We ran r²SCAN on r²SCAN+rVV10 geometries on an F atom (bonded to Si of the surface) of reacted XeF2 (split into FXe (on O) and F (on Si)) on dried amorphous SiO2, with strained, exposed Si and 1.4 free OH per nm² (coverage 0.69 per nm²) (remark: one small patch, and a learned potential made the glass; the surface is metastable, as it has a lower form; other products may be lower) and found that its ground-state QTAIM charge of F is -0.84 e, its Bader charge on F in the core-hole state, including the charge of the hole is 0.01 e and its adsorbate Bader electron gain in the core-hole state (overstates charge transfer) is 0.13.